chd* → cyclo[CH2CHCHCHCHCH]* + H* on the (110) facet of Mo precovered with 2.9 (CH3)3CN per square nanometre, 1.75 nm² cell, chd: 1,3-cyclohexadiene by harmonic transition-state theory on rev-vdW-DF2 (remark: this method missed its lab check on clean surfaces' barriers; any barrier to entering the layer is left out; may be too fast, as any rise to the separated fragments isn't counted) => log10 of the reaction probability per collision from the gas (300 °C, if the layer doesn't block it) 0.0
reaction Ru(hfac)2(CO)2* → Ru(hfac)2(CO)* + CO* on Ru(0001) precovered with 12.6 Si per nm², 1.59 nm² cell, hfac: hexafluoroacetylacetonate by harmonic transition-state theory on optB88-vdW//rev-vdW-DF2 (remark: the same calculation in rev-vdW-DF2 missed its lab check on clean surfaces' barriers; the layer has a lower arrangement that the search missed; the surface itself rearranges; the search may have missed a lower arrangement of the layer; may be too fast, as any rise to the separated fragments isn't counted) => log10 of the reaction probability per collision from the gas (300 °C) -3.2
the reaction Rh(MeCp)(chd)* → Rh(chd)* + (MeCp)* on Rh(211) precovered with 11.2 H per nm², 1.78 nm² cell, chd: 1,3-cyclohexadiene by harmonic transition-state theory on r²SCAN+rVV10//rev-vdW-DF2 (remark: the same calculation in rev-vdW-DF2 missed its lab check on clean surfaces' barriers; the slab's lower magnetic state isn't used; may be too fast, as any rise to the separated fragments isn't counted) => log10 of the reaction probability per collision from the gas (300 °C, if the layer doesn't block it) 0.0